With r²SCAN+rVV10, we obtain for a surface F atom (bonded to B of the adsorbate; 1.1 Å above the adsorbate-free surface's top heavy atom) beside reacted BCl3 (split into BCl2F (with F from the slab, with no bond to the surface) and Cl (on Al)) on AlN(10-10), with one F on each top Al and one H on each top N (coverage 1.08 per nm²) (remark: other products may be lower) a bond length F-B (to the adsorbate) of 1.33 Å.